At the HSE06+D3 level, Li4Sr2BiSbI2 (space group R3m) shows an energy of formation of -1.19 eV/atom.
According to r2SCAN+rVV10, Ba7Cu2Bi (space group P3m1) has an energy of formation of -0.21 eV/atom.
According to r2SCAN+D4, Li6AlTa24Se49 (space group Cm) has an energy of formation of -1.01 eV/atom.
At the DFT-HSE06 level, AgCuMgSiS4 (space group I-4) shows an energy of formation of -0.79 eV/atom.